Calculated properties

compound & space group & functional & net magnetic moment [μB per atom] \\
\hline
HgCd$_3$Te$_4$ & I-42m & r2SCAN+rVV10 & 0.00 \\